With revPBE+SOC, we obtain for AlGa$_2$PAs$_2$ (space group P3m1, #156) a calculated smallest direct gap of 0.789 eV.
With PET-OMat-S (machine-learned potential), we obtain for the point defect As$_{\mathrm{C}}$ in C (carbon) (space group R-3m, #166) ((111)-oriented, in-plane biaxial strain of +0.5%, 1 of 32 sites doped) a substitution energy of 6.26 eV.
With HSE06@PBE, we obtain for an ultrathin sheet of ordered MoS$_{1.5}$Se$_{0.5}$ (remark: doubtful) an ionization potential of 6.07 eV.
With HSE06@PBE, we obtain for the MgKAs (11-20) surface (space group P6$_3$mc, #186) (4.5 Å thick layer) an ionization potential of 3.42 eV.
With GGA-PBEsol, we obtain for ordered AlAs$_{0.5}$Sb$_{0.5}$ (space group Cm, #8) a shear modulus (Hill average) of 32.90 GPa and a Young's modulus (Hill average) of 83.63 GPa.
As measured, MgF2 (P42/mnm) has a band gap of 12.2 eV. Calculations on sellaite (magnesium fluoride) with GLLB-SC yield a calculated smallest direct gap of 12.46 eV.
With GGA-PBE, we obtain for the (001) surface of YB12 (space group Fm-3m) (11.2 Å film) a surface energy of 3.65 J/m2.
Calculations on the L12 Co$_3$Ta (111) surface (space group Pm-3m, #221) (4.1 Å thick layer) with GGA-PBEsol yield a density of states within about 0.2 eV of the Fermi level of 1.880 states/eV per atom.
With GGA-PBEsol, we obtain for Ga2AlInAs2Sb2 (space group Pm) a formation energy of -0.19 eV/atom.
Calculations on the point defect Al$_{\mathrm{Cu}}^{×}$ in chalcopyrite copper aluminum diselenide (32 atoms per supercell, pure elements as reference) with r²SCAN (remark: doubtful: it includes the strain energy of another functional's geometry) yield a formation energy of 2.65 eV.
With SevenNet-0 (machine-learned potential), we obtain for the ordered GaP$_{0.5}$Sb$_{0.5}$ (11-20) surface (space group R3m, #160) (6.2 Å thick layer) a surface energy of 0.42 J/m2.
Calculations on the Al$_2$SrSi$_2$ (11-20) surface (space group P-3m1, #164) (4.2 Å thick layer) with GGA-PBE yield an electron affinity of 3.34 eV.
With GGA-PBEsol, we obtain for the PbPd$_2$Y$_2$ (100) surface (space group P4/mbm, #127) (11.6 Å thick layer) a density of states within about 0.2 eV of the Fermi level of 0.532 states/eV per atom.
Calculations on the ordered Hf$_{0.5}$Zr$_{0.5}$O$_2$ (010) surface (space group Pmmn, #59) (7.2 Å thick layer) with GGA-PBE yield a surface energy of 0.91 J/m2.
Calculations on MgCdSi2As4 (space group I-4) with GGA-PBE (remark: doubtful: it includes the strain energy of another functional's geometry) yield an energy of mixing from MgSiAs2 and CdSiAs2 in the I-42d structure of -1.756 meV/atom.
Calculations on an ultrathin sheet of NiSe (nickel selenide) (space group P4/nmm, #129) (1L) with PBE+D3(BJ) (remark: doubtful) yield a calculated band gap of 0.00 eV.
With PBE0, we obtain for the point defect S$_{\mathrm{Se}}^{×}$ (site 1 of 5) in ordered InSe$_{0.625}$S$_{0.375}$ (space group Pm, #6) (simulation box of 32 atoms) a calculated widest gap near the Fermi level of 1.895 eV and a calculated gap between filled and empty levels of 1.895 eV.
With HSE06@PBE, we obtain for S substituting for Te (site 3 of 5) in As2Sb2SeTe5 (space group Cm) (1 in 15) a calculated widest gap near the Fermi level of 0.727 eV and a calculated gap between filled and empty levels of 0.727 eV.
With GGA-PBE, we obtain for the point defect Ag$_{\mathrm{Mn}}$ in galaxite (manganese aluminate) (substitution level 1/8) (remark: doubtful: the moment doesn't fit the electron count, so bands are partly filled on this k-mesh) a calculated widest gap near the Fermi level of 2.236 eV and a calculated gap between filled and empty levels of 0.000 eV.
Calculations on ordered Al$_{0.75}$In$_{0.25}$ (space group R-3m, #166) ((111) biaxial strain, ε$_∥$ = -1.5%) with LDA yield a density of states within about 0.4 eV of the Fermi level of 0.444 states/eV per atom.
Calculations on the point defect V$_{\mathrm{Mg}}^{×}$ in ordered Mg$_{0.5}$Cd$_{0.5}$Se (space group I-42d, #122) (32 atoms per supercell, pure elements as reference) with GGA-PBE (remark: doubtful: it includes the strain energy of another functional's geometry) yield a formation energy of 4.67 eV.
With r²SCAN, we obtain for the (010) surface plane of AgCuS (silver copper sulfide) (space group Cmcm, #63) (6.7 Å thick layer) an ionization potential of 5.05 eV.
With LDA, we obtain for the point defect Br$_{\mathrm{Cl}}^{×}$ (site 2 of 2) in ordered LiCl$_{0.8}$Br$_{0.2}$ (space group I4/mmm, #139) (50 atoms per supercell, pure elements as reference) (remark: doubtful: it includes the strain energy of another functional's geometry) a formation energy of 0.44 eV.
In experiments on InN (P63mc), the formation enthalpy is -17 kJ/mol, or -0.09 eV/atom. With SevenNet-0 (machine-learned potential), we obtain for InN (indium nitride) a formation energy of 0.04 eV/atom.